Calculated properties

Calculations on rhombohedral ordered Ge0.5Sn0.5S0.75Se0.25 (R-3m) with PET-OMAD-S (machine-learned potential) yield a G_VRH of 30.35 GPa, a Hill-averaged Young's modulus of 78.25 GPa, an elastic constant C11 of 97.42 GPa, an elastic constant C12 of 29.46 GPa, an elastic constant C13 of 53.54 GPa and an elastic constant C33 of 93.31 GPa.